a Wulff-shaped particle of θ (C2/m) Al2O3 (bare, from bulk and surface energies alone) was studied in r2SCAN+rVV10 (remark: this method missed its lab check), where its equivalent sphere diameter below which it is more stable than the α (corundum, R-3c) phase (at that phase's density) equals 3.7 nm.